Computed values

| crystal | system | method | remark | energy to split into adsorbed clusters of 3 and 2 atoms [eV] |
|---|---|---|---|---|
| a 5-atom Al cluster on hydroxylated monoclinic HfO2(-111), with 2.3 terminal OH and 2.3 bridging OH per nm² | lowest form found, unreacted with the surface | rev-vdW-DF2 | the same calculation in r2SCAN+rVV10 missed its lab check; rests on an intact structure that is metastable against reacting with the surface | 1.27 |